Simulation summary

crystal & symmetry & method & remark & formation enthalpy [eV per atom] \\
\hline
ScTiCo$_{2}$ & P4/mmm & DFT (LDA) & doubtful: it includes the strain energy of another functional's geometry & -0.45 \\
Pb2SrCaSe4 & P2/m & DFT-PBEsol & - & -1.27 \\